DFT results

- InSc$_{3}$N$_{4}$(100) surface [I4/mmm], 4.5 Å film: HSE06 hybrid DFT theoretical band-gap energy 2.27 eV